r2SCAN predicts that Cl on the Si sublattice at the (113) twin in C54 TiSi<sub>2</sub> (1.4 solute atoms per nm², with a the shortest axis and c the longest) has a nearest-neighbor Cl-Ti distance (shortest) of 2.53 angstrom, a nearest-neighbor Cl-Si distance (shortest) of 2.72 angstrom, a Bader-analysis charge state of the chlorine solute (negative = electrons gained) of -0.77 e and a GB expansion along the plane normal, referenced to the clean GB of 0.05 angstrom.